La2 O6 Ru1 Zn1 (R-3) by r2SCAN shifted to the HSE06 gap → refractive index for 589 nm light polarised normal to the c axis 3.88, refractive index along the c axis at 589 nm 4.36
F4 Pd1 Sr1 (I4/mcm) by r2SCAN shifted to the HSE06 gap → refractive index for 589 nm light polarised normal to the c axis 1.60, refractive index along the c axis at 589 nm 1.65
F2 Ga2 O4 Si1 (Pnma) by r2SCAN shifted to the HSE06 gap → refractive index n$_a$ at 589 nm 1.67, refractive index n along [010] at λ = 589 nm 1.69, refractive index along the c axis at 589 nm 1.66
Np1 O5 Pu1 (C2/c) by r2SCAN shifted to the HSE06 gap → index of refraction for 589 nm light polarized perpendicular to the bc-plane 2.18, refractive index along the c axis at 589 nm 2.34, refractive index n along [010] at λ = 589 nm 2.54
ordered Cd$_{0.5}$Zn$_{0.5}$GeAs$_2$ (I-4) by r2SCAN shifted to the HSE06 gap → refractive index for 589 nm light polarised normal to the c axis 4.61, refractive index along the c axis at 589 nm 4.59
Ca2 Cd1 Cl8 Pb1 (P2/m) by r2SCAN+rVV10 shifted to the HSE06 gap → refractive index n at 41° from [100] (λ = 589 nm) 1.83, refractive index at 589 nm at 41° to the c axis 1.85, refractive index n along [010] at λ = 589 nm 1.89
27R-SiC (R3m) by r2SCAN shifted to the HSE06 gap → refractive index for 589 nm light polarised normal to the c axis 2.55, refractive index along the c axis at 589 nm 2.60; vs lab value: SiC (moissanite, P63mc): refractive index = 2.654 (single crystal, at 755 nm, along c); SiC (phase not stated): refractive index = 2.583 (single crystal, at 1064.2 nm, in the basal plane)
Ac1 O6 Sc1 W1 (P-31c) by r2SCAN shifted to the HSE06 gap → refractive index for 589 nm light polarised normal to the c axis 2.11, refractive index along the c axis at 589 nm 2.07
Ce1 Na3 Sb2 Te6 (C2/m) by r2SCAN+rVV10 shifted to the HSE06 gap → refractive index along c* at a wavelength of 589 nm 3.25, refractive index n along [010] at λ = 589 nm 3.80, refractive index n$_a$ at 589 nm 3.82
Al1 Bi2 Rb3 (Ibam) by r2SCAN shifted to the HSE06 gap+SOC → refractive index n$_a$ at 589 nm 2.88, refractive index n along [010] at λ = 589 nm 2.84, refractive index along the c axis at 589 nm 3.49
C$_6$H$_{12}$N$_2$NiO$_6$ (P2$_1$) by r2SCAN+U+rVV10 shifted to the HSE06 gap → refractive index at 589 nm at 44° to the c axis 1.59, refractive index n along [010] at λ = 589 nm 1.62, refractive index n at 43° from [100] (λ = 589 nm) 1.69
C4H4Mo2N2O6 (Pbca) by r2SCAN+rVV10 shifted to the HSE06 gap → refractive index n$_a$ at 589 nm 2.30, refractive index n along [010] at λ = 589 nm 2.19, refractive index along the c axis at 589 nm 2.22
Cu3 O14 P4 Zn1 (P2$_1$/c) by r2SCAN shifted to the HSE06 gap → refractive index n at 49° from [100] (λ = 589 nm) 1.72, refractive index n along [010] at λ = 589 nm 1.73, refractive index at 589 nm at 32° to the c axis 1.78
wurtzite-stannite Cu2CdGeS4 (Pmn21) by r2SCAN shifted to the HSE06 gap → refractive index n$_a$ at 589 nm 2.77, refractive index n along [010] at λ = 589 nm 2.96, refractive index along the c axis at 589 nm 2.98
As1 Cl1 Se1 (P2$_1$/c) by r2SCAN+rVV10 shifted to the HSE06 gap → refractive index n at 5° from [100] (λ = 589 nm) 2.58, refractive index approximately perpendicular to (001) at a wavelength of 589 nm 2.82, refractive index n along [010] at λ = 589 nm 2.99
Au2 S4 Sn1 Sr1 (I222) by r2SCAN+rVV10 shifted to the HSE06 gap → refractive index n$_a$ at 589 nm 2.87, refractive index n along [010] at λ = 589 nm 2.63, refractive index along the c axis at 589 nm 2.83
Ba2ZnF8 (C2/m) by r2SCAN shifted to the HSE06 gap → refractive index n along [010] at λ = 589 nm 1.67, refractive index at 589 nm at 33° to the c axis 2.95, refractive index n at 13° from [100] (λ = 589 nm) 4.68
B2 Na2 S7 (C2/c) by r2SCAN shifted to the HSE06 gap → refractive index n along [010] at λ = 589 nm 2.10, refractive index at 589 nm at 15° to the c axis 2.11, refractive index n at 46° from [100] (λ = 589 nm) 2.46
Cl6 Co1 Pt1 (C2/c) by r2SCAN+U+rVV10 shifted to the HSE06 gap → refractive index along the c axis at 589 nm 2.21, refractive index n$_a$ at 589 nm 2.27, refractive index n along [010] at λ = 589 nm 2.28
C$_{16}$H$_{24}$CdN$_8$O$_8$ (P-1) by r2SCAN+rVV10 shifted to the HSE06 gap → 589 nm refractive index along an indicatrix axis inclined at 41° to b 1.50, 589 nm refractive index along an indicatrix axis inclined at 59° to b 1.77, refractive index n at 34° from [100] (λ = 589 nm) 2.00
Br6 In1 Na2 Sc1 (R3) by r2SCAN+rVV10 shifted to the HSE06 gap → refractive index for 589 nm light polarised normal to the c axis 2.03, refractive index along the c axis at 589 nm 2.04
As1 Nb1 O4 (P-1) by r2SCAN shifted to the HSE06 gap → refractive index at 589 nm at 11° to the c axis 2.17, refractive index n at 43° from [100] (λ = 589 nm) 2.25, 589 nm refractive index along an indicatrix axis inclined at 39° to b 2.34
C$_6$H$_4$Cl$_2$CuN$_2$ (P2$_1$/c) by r2SCAN+rVV10 shifted to the HSE06 gap → refractive index n at 7° from [100] (λ = 589 nm) 1.64, refractive index n along [010] at λ = 589 nm 1.88, refractive index approximately perpendicular to (001) at a wavelength of 589 nm 1.91
C$_{24}$H$_{26}$N$_4$ (P-1) by r2SCAN+rVV10 shifted to the HSE06 gap → refractive index n at 18° from [100] (λ = 589 nm) 1.61, refractive index at 589 nm at 40° to the c axis 1.77, 589 nm refractive index along an indicatrix axis inclined at 28° to b 2.21